tetragonal AsGaO2S [P4mm, #99] was studied in vdW-DF2 (remark: without LO-TO splitting), where its highest-frequency Γ mode without LO–TO splitting equals 519 cm⁻¹.
tetragonal SnVZr [I4/mmm, #139] was studied in HSE06 (remark: without LO-TO splitting), where its highest-frequency Γ mode without LO–TO splitting equals 284 cm⁻¹.